Computed values

Crystal; System; Method; Remark; Result
a shorted capacitor of polar (Pca21) HfO2 (001) between Si-ended CoSi2(001) electrodes; 8 cation planes thick, fluorite-type CoSi2 strained to fit the film, abrupt single-domain model, polarization counted from cubic fluorite; RPBE on r²SCAN+rVV10 geometries; "not checked against measurements; the electrode is strained by up to 5.6%"; electric field in the film perpendicular to the interfaces (positive in the polarisation direction) -0.6 MV/cm
a-InGaZnO (In:Ga:Zn = 1:4:1); "O atom (neighbours Ga at 1.87 Å (which has 4 O), Zn at 2.01 Å (4 O), Ga at 2.26 Å (5 O), In at 2.36 Å (5 O); H at 2.28 Å; 2.28 Å from the defect) at interstitial H (charge 0; as H on metal; nearest metals Zn at 1.7 Å, Zn at 1.8 Å, Ga at 2.9 Å, Ga at 3.0 Å and In at 3.1 Å)"; LAK on r²SCAN geometries; "a learned potential made the glass; the structure isn't a minimum in HSE06; this form is never the stable one in HSE06"; "A_iso(¹⁷O) -57.0 MHz; principal ¹⁷O hyperfine coupling constant of smallest magnitude -32.0 MHz; principal value of A(¹⁷O) with the second-largest magnitude -32.0 MHz; oxygen-17 principal hyperfine parameter A of largest magnitude -107 MHz"